DFT-r2SCAN gives orthorhombic Sr$_2$GeO$_4$ [No. 33] an rms vibrational amplitude of strontium along a single axis at T = 298 K of 0.089 Å, an rms vibrational amplitude of germanium along a single axis at T = 298 K of 0.070 Å and an rms vibrational amplitude of oxygen along a single axis at T = 298 K of 0.104 Å.
r²SCAN+rVV10 predicts that monoclinic InSbS [No. 12] has an rms vibrational amplitude of indium along a single axis at T = 298 K of 0.133 Å, an rms vibrational amplitude of antimony along a single axis at T = 298 K of 0.138 Å and an rms vibrational amplitude of sulfur along a single axis at T = 298 K of 0.132 Å.
DFT-r2SCAN predicts that Ca3GaP3 [Cmce] has an rms vibrational amplitude of calcium along a single axis at T = 298 K of 0.105 Å, an rms vibrational amplitude of gallium along a single axis at T = 298 K of 0.090 Å and an rms vibrational amplitude of phosphorus along a single axis at T = 298 K of 0.096 Å.
DFT-r2SCAN gives rhombohedral RbBO$_2$ [No. 167] an rms vibrational amplitude of rubidium along a single axis at T = 298 K of 0.140 Å, an rms vibrational amplitude of boron along a single axis at T = 298 K of 0.124 Å and an rms vibrational amplitude of oxygen along a single axis at T = 298 K of 0.143 Å.
r²SCAN+rVV10 gives hexagonal NaSrP [No. 189] an rms vibrational amplitude of sodium along a single axis at T = 298 K of 0.118 Å, an rms vibrational amplitude of strontium along a single axis at T = 298 K of 0.101 Å and an rms vibrational amplitude of phosphorus along a single axis at T = 298 K of 0.096 Å.
DFT-r2SCAN gives BaY2PdO5 [P4/mbm] an rms vibrational amplitude of barium along a single axis at T = 298 K of 0.083 Å, an rms vibrational amplitude of yttrium along a single axis at T = 298 K of 0.066 Å, an rms vibrational amplitude of palladium along a single axis at T = 298 K of 0.059 Å and an rms vibrational amplitude of oxygen along a single axis at T = 298 K of 0.091 Å.
r²SCAN+rVV10 gives monoclinic RbNbOBr$_4$ [No. 5] an rms vibrational amplitude of rubidium along a single axis at T = 298 K of 0.177 Å, an rms vibrational amplitude of niobium along a single axis at T = 298 K of 0.111 Å, an rms vibrational amplitude of oxygen along a single axis at T = 298 K of 0.133 Å and an rms vibrational amplitude of bromine along a single axis at T = 298 K of 0.144 Å.
DFT-r2SCAN predicts that trirutile ZnTa$_2$O$_6$ has an rms vibrational amplitude of zinc along a single axis at T = 298 K of 0.086 Å, an rms vibrational amplitude of tantalum along a single axis at T = 298 K of 0.077 Å and an rms vibrational amplitude of oxygen along a single axis at T = 298 K of 0.076 Å.
r²SCAN+rVV10 predicts that CuGa2Cl8 [P21/c] has an rms vibrational amplitude of copper along a single axis at T = 298 K of 0.172 Å, an rms vibrational amplitude of gallium along a single axis at T = 298 K of 0.159 Å and an rms vibrational amplitude of chlorine along a single axis at T = 298 K of 0.184 Å.
DFT-r2SCAN predicts that cubic Ti$_4$Ni$_2$O [No. 227] has an rms vibrational amplitude of titanium along a single axis at T = 298 K of 0.066 Å, an rms vibrational amplitude of nickel along a single axis at T = 298 K of 0.073 Å and an rms vibrational amplitude of oxygen along a single axis at T = 298 K of 0.065 Å.
DFT-r2SCAN gives Lu2Ge2O7 [P41212] an rms vibrational amplitude of lutetium along a single axis at T = 298 K of 0.064 Å, an rms vibrational amplitude of germanium along a single axis at T = 298 K of 0.063 Å and an rms vibrational amplitude of oxygen along a single axis at T = 298 K of 0.087 Å.
DFT-r2SCAN gives benitoite-type BaSi$_4$O$_9$ an rms vibrational amplitude of barium along a single axis at T = 298 K of 0.093 Å, an rms vibrational amplitude of silicon along a single axis at T = 298 K of 0.059 Å and an rms vibrational amplitude of oxygen along a single axis at T = 298 K of 0.083 Å.
r²SCAN+rVV10 predicts that Al2SbAs [P-4m2] has an rms vibrational amplitude of aluminum along a single axis at T = 298 K of 0.098 Å, an rms vibrational amplitude of antimony along a single axis at T = 298 K of 0.093 Å and an rms vibrational amplitude of arsenic along a single axis at T = 298 K of 0.091 Å.
DFT-r2SCAN gives orthorhombic CsP$_4$N$_7$ [No. 62] an rms vibrational amplitude of cesium along a single axis at T = 298 K of 0.085 Å, an rms vibrational amplitude of phosphorus along a single axis at T = 298 K of 0.052 Å and an rms vibrational amplitude of nitrogen along a single axis at T = 298 K of 0.071 Å.
DFT-r2SCAN predicts that hexagonal Yb$_2$Sn [No. 194] has an rms vibrational amplitude of ytterbium along a single axis at T = 298 K of 0.119 Å and an rms vibrational amplitude of tin along a single axis at T = 298 K of 0.100 Å.
DFT-r2SCAN gives η2-CuAl an rms vibrational amplitude of copper along a single axis at T = 298 K of 0.078 Å and an rms vibrational amplitude of aluminum along a single axis at T = 298 K of 0.084 Å.
r²SCAN+rVV10 predicts that tetragonal Cu$_2$WS$_4$ [No. 111] has an rms vibrational amplitude of copper along a single axis at T = 298 K of 0.125 Å, an rms vibrational amplitude of tungsten along a single axis at T = 298 K of 0.093 Å and an rms vibrational amplitude of sulfur along a single axis at T = 298 K of 0.116 Å.
DFT-r2SCAN predicts that BaZnSn [P63/mmc] has an rms vibrational amplitude of barium along a single axis at T = 298 K of 0.111 Å, an rms vibrational amplitude of zinc along a single axis at T = 298 K of 0.113 Å and an rms vibrational amplitude of tin along a single axis at T = 298 K of 0.104 Å.
r²SCAN+rVV10 gives rhombohedral CdCl$_2$ [No. 166] an rms vibrational amplitude of cadmium along a single axis at T = 298 K of 0.143 Å and an rms vibrational amplitude of chlorine along a single axis at T = 298 K of 0.136 Å.
r²SCAN+U gives rhombohedral MgNiF$_6$ [No. 148] an rms vibrational amplitude of magnesium along a single axis at T = 298 K of 0.087 Å, an rms vibrational amplitude of nickel along a single axis at T = 298 K of 0.073 Å and an rms vibrational amplitude of fluorine along a single axis at T = 298 K of 0.103 Å.
r²SCAN+rVV10 predicts that tetragonal BeCdSn$_2$As$_4$ [No. 82] has an rms vibrational amplitude of beryllium along a single axis at T = 298 K of 0.110 Å, an rms vibrational amplitude of cadmium along a single axis at T = 298 K of 0.117 Å, an rms vibrational amplitude of tin along a single axis at T = 298 K of 0.098 Å and an rms vibrational amplitude of arsenic along a single axis at T = 298 K of 0.097 Å.
DFT-r2SCAN gives double perovskite Ca$_2$GaNbO$_6$ an rms vibrational amplitude of calcium along a single axis at T = 298 K of 0.083 Å, an rms vibrational amplitude of gallium along a single axis at T = 298 K of 0.060 Å, an rms vibrational amplitude of niobium along a single axis at T = 298 K of 0.055 Å and an rms vibrational amplitude of oxygen along a single axis at T = 298 K of 0.078 Å.
DFT-r2SCAN predicts that SrNiSn3 [I4mm] has an rms vibrational amplitude of strontium along a single axis at T = 298 K of 0.115 Å, an rms vibrational amplitude of nickel along a single axis at T = 298 K of 0.096 Å and an rms vibrational amplitude of tin along a single axis at T = 298 K of 0.099 Å.
DFT-r2SCAN gives La2ScSbO7 [Imma] an rms vibrational amplitude of lanthanum along a single axis at T = 298 K of 0.075 Å, an rms vibrational amplitude of scandium along a single axis at T = 298 K of 0.065 Å, an rms vibrational amplitude of antimony along a single axis at T = 298 K of 0.052 Å and an rms vibrational amplitude of oxygen along a single axis at T = 298 K of 0.078 Å.
DFT-r2SCAN gives trigonal LiBaPO$_4$ [No. 159] an rms vibrational amplitude of lithium along a single axis at T = 298 K of 0.107 Å, an rms vibrational amplitude of barium along a single axis at T = 298 K of 0.095 Å, an rms vibrational amplitude of phosphorus along a single axis at T = 298 K of 0.079 Å and an rms vibrational amplitude of oxygen along a single axis at T = 298 K of 0.121 Å.
r²SCAN+rVV10 predicts that KPrS2 [R-3m] has an rms vibrational amplitude of potassium along a single axis at T = 298 K of 0.123 Å, an rms vibrational amplitude of praseodymium along a single axis at T = 298 K of 0.089 Å and an rms vibrational amplitude of sulfur along a single axis at T = 298 K of 0.096 Å.
DFT-r2SCAN predicts that cubic Ca$_2$AuAs [No. 225] has an rms vibrational amplitude of calcium along a single axis at T = 298 K of 0.110 Å, an rms vibrational amplitude of gold along a single axis at T = 298 K of 0.145 Å and an rms vibrational amplitude of arsenic along a single axis at T = 298 K of 0.103 Å.
r²SCAN+U gives triclinic SrCaFe(PO$_4$)$_2$ [No. 2] an rms vibrational amplitude of strontium along a single axis at T = 298 K of 0.095 Å, an rms vibrational amplitude of calcium along a single axis at T = 298 K of 0.088 Å, an rms vibrational amplitude of iron along a single axis at T = 298 K of 0.088 Å, an rms vibrational amplitude of phosphorus along a single axis at T = 298 K of 0.076 Å and an rms vibrational amplitude of oxygen along a single axis at T = 298 K of 0.100 Å.
r²SCAN+U predicts that tetragonal Y$_2$Mo$_2$O$_7$ [No. 88] has an rms vibrational amplitude of yttrium along a single axis at T = 298 K of 0.083 Å, an rms vibrational amplitude of molybdenum along a single axis at T = 298 K of 0.055 Å and an rms vibrational amplitude of oxygen along a single axis at T = 298 K of 0.079 Å.
DFT-r2SCAN gives NaH [Fm-3m] an rms vibrational amplitude of sodium along a single axis at T = 298 K of 0.133 Å and an rms vibrational amplitude of hydrogen along a single axis at T = 298 K of 0.172 Å.
r²SCAN+U gives triclinic Mg$_2$Co$_3$O$_8$ [No. 2] an rms vibrational amplitude of magnesium along a single axis at T = 298 K of 0.076 Å, an rms vibrational amplitude of cobalt along a single axis at T = 298 K of 0.056 Å and an rms vibrational amplitude of oxygen along a single axis at T = 298 K of 0.071 Å.
DFT-r2SCAN predicts that orthorhombic Ca$_3$Al$_2$As$_4$ [No. 58] has an rms vibrational amplitude of calcium along a single axis at T = 298 K of 0.108 Å, an rms vibrational amplitude of aluminum along a single axis at T = 298 K of 0.091 Å and an rms vibrational amplitude of arsenic along a single axis at T = 298 K of 0.090 Å.